DFT results

[HSE06@PBE] HfZrO4 (I41/a): calculated electronic band gap = 6.28 eV
[WC] orthorhombic PtSi, +0.5% uniaxial strain along [100]: calculated electronic band gap = 0.00 eV; vs experiment: unstrained PtSi (B31, Pnma): band gap = 0 eV (a metal, no gap)
[PBE0] Pb2TiSnO6 (Amm2), +2.25% shear strain between [001] and [010]: calculated electronic band gap = 3.94 eV
[DFT-PBEsol] orthorhombic CoMn₂Ni (Pmmm, No. 47): calculated electronic band gap = 0.00 eV